Simulation summary

r2SCAN-D4//ωB97X-D3(BJ) predicts that gaseous RuCpH(CO)2 (name: dicarbonyl(cyclopentadienyl)hydridoruthenium) (remark: not checked against measurements; the ion is at best metastable) has an anion vertical detachment energy of 1.15 eV.

r2SCAN+rVV10 predicts that atomic N adsorbed on α-cristobalite SiO2(101) with 4.9 single silanols per nm² (surface coverage 0.61 /nm²) (remark: at best metastable, as a reacted form is lower in r2SCAN+rVV10; a bond of the surface opens) has a deformation energy of the surface of 4.06 eV, an interaction energy of the deformed adsorbate and surface of -4.33 eV, a nonlocal dispersion term of the adsorption energy of -0.11 eV, a zero-point energy change on adsorption of 0.10 eV and a highest harmonic wavenumber of the adsorbate of 1133 cm-1.

PBE0-D3(BJ) predicts that gaseous AlCl2(O2CH) has a Al-Cl distance (centre to ligand) of 2.077 Å, a Al-O distance (centre to ligand) of 1.890 Å, an intrinsic atomic orbital charge on the central Al of 1.19 e and a Bader charge on the central Al of 2.47 e.

scalar-relativistic r2SCAN predicts that a pair of neutral Ne and S atoms in vacuum (lowest electronic state found, classical scattering, repulsive part of the potential, Ne projectile on a stationary S target, lab-frame energy) (remark: not checked against measurements) has a nuclear stopping cross section (at 163 eV) of 171 eV Å², a nuclear stopping cross section (at 489 eV) of 300 eV Å², a nuclear stopping cross section (at 1629 eV) of 444 eV Å² and a nuclear stopping cross section (at 4888 eV) of 528 eV Å².

RPBE//rev-vdW-DF2 predicts that O2* dissociation to 2 O* on Si-terminated tetragonal MoSi2(112) in the presence of preadsorbed oxygen (7.3 atoms/nm²) (1.24 nm² surface supercell) (remark: the surface itself rearranges; the layer rearranges into a lower form than its reference; the layer has a lower arrangement that the search missed; counts from the reactant's rearranged layer; the top may be too high, as its layer is in a higher form than the reactant's; may include a further rebuilding of the surface) has a reverse activation barrier from the separately adsorbed products of 6.27 eV.

r2SCAN+rVV10//rev-vdW-DF2 predicts that hfac loss from BOC(CF3)(CHC(CF3)(O))* to give B* and hfac* on Ru(0001) (hfac: hexafluoroacetylacetonate) (remark: not checked against measurements) has a reaction energy (each species adsorbed separately) of 0.38 eV.

ωB97M-V//ωB97X-D3(BJ) gives gaseous NO3⁻ (anion of: the neutral radical of the nitrato ligand) a ground-state spin multiplicity of 1.

r2SCAN+rVV10 predicts that indium- and tantalum-doped TiO2 anatase (1 In and 1 Ta in place of titanium in 8 formula units) (energetically most favorable arrangement found, stress-free cell (P-42m)) (remark: not checked against measurements; its symmetry isn't settled) has a largest displacement of O from its ideal site of 0.18 Å.